{"compound": "trigonal UGaCsBr₆", "space_group": "P3̄1c, no. 163", "method": "r²SCAN+U", "electron density of states mass [m_e]": 17, "effective density of conduction states at 300 K [per cm³]": 1.7e+21, "distance to the next conduction band of its spin [eV]": 0.00, "distance to the conduction bottom of the other spin [eV]": 0.98, "hole mass [m_e]": 4.8, "hole density of states mass [m_e]": 3.3}
{"compound": "tetragonal MnV₈", "space_group": "I4/mmm, no. 139", "method": "r2SCAN", "absorption of a small sphere in water (400 to 700 nm) [μm²/μm³]": 10, "absorption of a small sphere in water (700 to 1350 nm) [μm²/μm³]": 4.9}
{"compound": "NiIrO4", "space_group": "Cmmm", "method": "r2SCAN", "mean spins with what they induce (Ni) [μB]": 1.67, "mean spins with what they induce (Ir) [μB]": 0.53}
{"compound": "trigonal MoInZnF₆", "space_group": "P312, no. 149", "method": "r²SCAN+U shifted to the HSE06 gap", "refractive index at long wavelengths": 1.67, "electronic permittivity": 2.79, "refractive index at 589 nm": 1.71, "birefringence at long wavelengths": 0.023, "birefringence at 589 nm": 0.030, "Abbe number": 20}